α-quartz SiO2(0001) with 9.7 geminal silanols per nm², C atom (in CH2; bonded to 2 H, and to O and Si of the surface) of reacted CH2 (turned into CH3O (with OH from the slab, on Si)), coverage 0.70 per nm²; PBEsol ΔSCF on r2SCAN+rVV10 geometries (remark: its lab check passed, but had no case like this; other products may be lower); core-level C 1s binding energy (from the vacuum level of the adsorbate-free surface, calibrated to one measured line): 291.68 eV